Calculations on a Pt atom (in C8H13Pt; bonded to 3 C, and to Ge of the surface) of reacted Pt(MeCp)Me3 (split into C8H13Pt (on Ge and Si) and CH3 (on Si)) on buckled-dimer Si0.5Ge0.5(100)p(2×2) surface without adsorbates (0.82 nm⁻² coverage) with HSE06 ΔSCF on r²SCAN+rVV10 geometries (remark: its lab check passed, but had no case like this; one random arrangement of the alloy; its calibration, in a metal, may not carry over; other products may be lower; less sure, as electrons probably drifted into a level that the hole pulls down; less sure for a transition metal in a compound) yield a Pt 4f7/2 core ionization energy (relative to the vacuum level of the surface with no adsorbate, calibrated using one experimental peak) of 77.81 eV.